Computed values

Crystal	Case	Theory	Remark	⁷³Ge Fermi contact hyperfine interaction [MHz]	Anisotropic ⁷³Ge hyperfine coupling constant b (A∥ = a + 2b) [MHz]
germanium	manganese interstitial, at the measured lattice, charge +1, spin 2, about C3v symmetry, nucleus: Ge with 4 Ge at 2.43 to 2.53 Å and 1 Mn at 2.88 Å, 2.88 Å from the atom with the most spin, mean of 3 alike	r2SCAN on HSE06 geometries	the isotropic part lacks core polarization	-1.03	0.27